Calculated properties

Ti3Ni2Ga [P4/mmm] by HSE06 hybrid DFT → frequency of the lowest Γ-point optical mode (negative values denote imaginary frequencies) 74.77 cm⁻¹
Pt5In [P-62m] by HSE06 hybrid DFT → frequency of the lowest Γ-point optical mode (negative values denote imaginary frequencies) 47.09 cm⁻¹
HfNb2Mo [P4/mmm], strained +4.5% in shear between [001] and [100] by HSE06 hybrid DFT → frequency of the lowest Γ-point optical mode (negative values denote imaginary frequencies) 105.2 cm⁻¹
SnGeSi6 [R3m] by r2SCAN meta-GGA → frequency of the lowest Γ-point optical mode (negative values denote imaginary frequencies) 96.60 cm⁻¹, average lattice thermal conductivity at 300 K 44.12 W m-1 K-1, lattice thermal conductivity κ⊥ (normal to c) at 300 K 43.26 W m-1 K-1, κph ∥ c at 300 K 45.85 W m-1 K-1, orientation-averaged phonon thermal conductivity at 300 K for isotopically pure material 49.32 W m-1 K-1